Computed values

crystal; symmetry; case; method; remark; result
monoclinic Li₂SrBr₄; C2/m; -; r2SCAN+D3(BJ)-ATM; -; volume per atom 30.1 Å³/atom
tetragonal W₄Cr; I4/m; -; r²SCAN; -; "D_calc 17.33 g/cm3; ⟨dNN⟩ 2.670 Å; length of lattice vector a 6.958 Å; lattice constant c 3.117 Å; ⟨d⟩ from the W site to its 14 NNs 2.877 Å"
Sr5S4Te; I4/m; -; r²SCAN; -; volume per atom 29.6 Å³/atom
orthorhombic TaVCo₆; Cmmm; -; BEEF-vdW; doubtful; volume per atom 11.8 Å³/atom
monoclinic Pb₄Be₂S₃Se₃; C2/m; -; r²SCAN; -; "D_calc 5.952 g/cm3; ⟨dNN⟩ 2.527 Å; length of lattice vector a 6.623 Å; lattice constant b 12.85 Å; lattice constant c 8.218 Å; lattice angle β of the conventional cell 109.7 °"
trigonal In₄NAs₂Bi; P3m1; -; PBEsol; -; "density of states within about 0.2 eV of the Fermi energy 0.223 states/eV per atom; G_Hill 14.70 GPa; VRH-averaged elastic modulus E 40.36 GPa; second-order elastic constant C11 74.54 GPa; second-order elastic constant C12 41.59 GPa; second-order elastic constant C13 36.69 GPa"
orthorhombic YLaSi₂; Amm2; -; HSE12; -; calculated band gap 0.00 eV
tetragonal SrCa₂CuN; P4/mmm; -; LAK; -; density of states within about 0.2 eV of the Fermi energy 0.567 states/eV per atom
monoclinic Mg₂PbSnSe₄; P2/m; on the lattice of Mg2PbSnS4; M08-HX; -; calculated Eg (direct) 2.701 eV
trigonal SrBeSbH; P3m1; +3% uniaxial strain along [0001], other dimensions held; PET-MAD-S 1.6 (machine-learned potential); -; lowest optical-branch frequency at the BZ center (negative for an imaginary mode) 112.8 cm⁻¹
monoclinic MoSTe; Cm; +1.5% uniaxial strain along [010]; PET-OMat-S+D3(BJ) (machine-learned potential); without LO-TO splitting; maximum zone-center phonon frequency (no LO-TO splitting) 415 cm⁻¹
tetragonal HfZnNi; I4mm; -; r²SCAN; -; calculated band gap 0.00 eV